r2SCAN+rVV10 gives triclinic AgCuCdGeSe3S [P1, no. 1] a mean atomic volume of 23.4 Å3/atom.
HSE06 predicts that trigonal In3NAs2 [P3m1, no. 156] ((10-10)-plane biaxial strain: -2%) has a calculated bandgap energy of 0.00 eV.